DFT results

Within r2SCAN, alpha-triphosphorus pentanitride (space group C2/c) (temperature: 300 K) is found to have a lattice thermal conductivity (a) of 13 W/(m K), a lattice thermal conductivity (b) of 7.9 W/(m K) and a lattice thermal conductivity (c) of 12 W/(m K).

Dy2NiMnO6 (space group P21/c) (at 600 K) was studied in r²SCAN+U, where its lattice thermal conductivity (a) equals 3.4 W/(m K), its lattice thermal conductivity (b) equals 3.5 W/(m K) and its lattice thermal conductivity (c) equals 3.6 W/(m K).